Simulation summary

When chalcopyrite GaCuTe2 [I-42d] (temperature: 300, carriers: holes, doping: 19) is calculated with strained cells' stresses (r²SCAN+rVV10), the longitudinal elastic constant c_l (input to AMSET) is 96 GPa.